According to HSE06 ΔSCF on r2SCAN+rVV10 geometries, a C atom (bonded to 3 H and C) of intact adsorbed EtI on surface-hydroxylated m-HfO2(-111) (2.3 OH_t and 2.3 OH_br per nm²) (coverage 0.76 per nm²) (remark: its lab check passed, but had no case like this) has an EB(C 1s) (adsorbate-free surface E_vac = 0, calibrated to one experimental line) of 290.18 eV.
At the HSE06 ΔSCF on r2SCAN+rVV10 geometries level, a C atom (in C4H10AlO; bonded to H, O and 2 C) of the adsorbed product of the step O-H* + AlMe2(OiPr) → O-AlMe(OiPr)* + CH4 on (101)-oriented α-cristobalite SiO2 with a single-silanol surface concentration of 4.9 × 10¹⁴ cm⁻² (coverage 0.61 per nm²) (remark: its lab check passed, but had no case like this; the product may have lower forms) shows an EB(C 1s) (adsorbate-free surface E_vac = 0, calibrated to one experimental line) of 291.77 eV.
At the PBEsol ΔSCF on r2SCAN+rVV10 geometries level, a C atom (bonded to 3 H and S) of intact adsorbed MeSH on bare Co(0001) (coverage 1.19 per nm²) (remark: its lab check passed, but had no case like this; at best metastable, as a reacted form is lower) shows an EB(C 1s) (EF = 0, calibrated to one experimental line) of 284.97 eV.
At the PBEsol ΔSCF on r2SCAN+rVV10 geometries level, a C atom (bonded to 3 H and C) of intact adsorbed EtSH on pristine Ru(0001) (coverage 0.99 per nm²) (remark: its lab check passed, but had no case like this; at best metastable, as a reacted form is lower) shows an EB(C 1s) (EF = 0, calibrated to one experimental line) of 285.07 eV.
At the RPBE ΔSCF on r2SCAN+rVV10 geometries level, a C atom (in C2H6Al; bonded to 3 H and Al, and to Mo of the surface) of reacted AlMe2Cl (split into C2H6Al (on Mo) and Cl (on Mo)) on pristine Mo(110) (coverage 0.89 per nm²) (remark: its lab check passed, but had no case like this; other products may be lower) shows an EB(C 1s) (EF = 0, calibrated to one experimental line) of 283.45 eV.
At the RPBE ΔSCF on r2SCAN+rVV10 geometries level, a C atom (bonded to 3 H and Al; one of 2 alike) of intact adsorbed AlMe2Cl on Ir(111)-(2×2) with 0.25 ML of O in fcc sites (coverage 0.98 per nm²) (remark: its lab check passed, but had no case like this; at best metastable, as a reacted form is lower) shows an EB(C 1s) (EF = 0, calibrated to one experimental line) of 282.63 eV.
At the HSE06 ΔSCF on r2SCAN+rVV10 geometries level, a C atom (bonded to 3 H and C; C-C 1.53 Å; one of 2 alike) of gaseous N,N'-diisopropyl-N'',N''-dimethylguanidine (Hguan) (isolated molecule) shows a C 1s core ionization energy (vacuum-level reference, calibrated using one measured peak) of 290.37 eV and a ΔEB(C 1s) relative to C bound to 4 H in CH4(g) of -0.47 eV.
At the HSE06 ΔSCF on r2SCAN+rVV10 geometries level, a C atom (in C4H12NSi; bonded to 3 H and C; one of 2 alike) of the adsorbed product of the step N-H* + SiH2(NEt2)2 → N-SiH2(NEt2)* + HNEt2 on β-Si3N4(0001) slab terminated by 6.0 NH2 and 6.0 NH per square nanometer of surface (coverage 0.67 per nm²) (remark: its lab check passed, but had no case like this; the product may have lower forms) shows an EB(C 1s) (adsorbate-free surface E_vac = 0, calibrated to one experimental line) of 289.33 eV.
According to RPBE ΔSCF on r2SCAN+rVV10 geometries, a C atom (in C2H3O; bonded to 3 H and C) of reacted acetic acid (split into C2H3O (on Ni and Si) and OH (on Si)) on bare NiSi (010) substrate (Pnma axes, b < a, c) (coverage 0.89 per nm²) (remark: its lab check passed, but had no case like this; the thin slab distorts; the surface is metastable, as it has a lower form; other products may be lower) has an EB(C 1s) (EF = 0, calibrated to one experimental line) of 284.31 eV.
According to r2SCAN ΔSCF on r2SCAN+rVV10 geometries, a C atom (bonded to 3 H and C) of intact adsorbed acetic acid on clean amorphous InGaZnO4 surface (coverage 0.86 per nm²) (remark: its lab check passed, but had no case like this; one small patch, and a learned potential made the glass; at best metastable, as a reacted form is lower) has an EB(C 1s) (adsorbate-free surface E_vac = 0, calibrated to one experimental line) of 291.12 eV.
At the r2SCAN ΔSCF on r2SCAN+rVV10 geometries level, a C atom (in C2H5O2; bonded to H, 2 O and C) of reacted acetic acid (turned into C2H5O2 (with H from the slab, on Si)) on Si(110), with one H on each top Si atom (coverage 0.80 per nm²) (remark: other products may be lower) shows an EB(C 1s) (adsorbate-free surface E_vac = 0, calibrated to one experimental line) of 292.61 eV.
At the r2SCAN ΔSCF on r2SCAN+rVV10 geometries level, a C atom (bonded to H and 2 C, and to Ti of the surface) of intact adsorbed HfCp(NMe2)3 on clean C54 TiSi2(001) surface (coverage 0.64 per nm²) (remark: its lab check passed, but had no case like this; the thin slab distorts; the surface is metastable, as it has a lower form; partly dissociated, with a bond stretched by over 18%) shows an EB(C 1s) (EF = 0, calibrated to one experimental line) of 284.23 eV.
At the RPBE ΔSCF on r2SCAN+rVV10 geometries level, a C atom (bonded to N and 2 C; C-N 1.37 Å, C-C 1.41 to 1.45 Å) of intact adsorbed benzotriazole on clean RuAl(110) slab (coverage 1.00 per nm²) (remark: its lab check passed, but had no case like this) shows an EB(C 1s) (EF = 0, calibrated to one experimental line) of 284.93 eV.
At the r2SCAN ΔSCF on r2SCAN+rVV10 geometries level, a C atom (in C7H9Ru; bonded to H, 2 C and Ru; one of 4 alike) of the adsorbed product of the step O-H* + Ru(EtCp)2 → O-Ru(EtCp)* + EtCpH on hydroxylated α-Al2O3(0001), with 15.3 bridging OH per nm² (coverage 0.73 per nm²) (remark: its lab check passed, but had no case like this; the product may have lower forms) shows an EB(C 1s) (adsorbate-free surface E_vac = 0, calibrated to one experimental line) of 288.44 eV.
At the PBEsol ΔSCF on r2SCAN+rVV10 geometries level, a C atom (bonded to 3 H and Ga; one of 2 alike) of intact adsorbed GaMe3 on clean TiN(100) slab (coverage 0.86 per nm²) (remark: its lab check passed, but had no case like this; the hole is probably overscreened in this small cell) shows an EB(C 1s) (EF = 0, calibrated to one experimental line) of 284.57 eV.
According to PBEsol ΔSCF on r2SCAN+rVV10 geometries, a C atom (in C2CoNO3; bonded to O and Co, and to Rh of the surface; one of 2 alike) of reacted Co(CO)3(NO) (split into C2CoNO3 (on Rh) and CO (on Rh)) on bare Rh(111) (coverage 1.01 per nm²) (remark: its lab check passed, but had no case like this; other products may be lower) has an EB(C 1s) (EF = 0, calibrated to one experimental line) of 285.66 eV.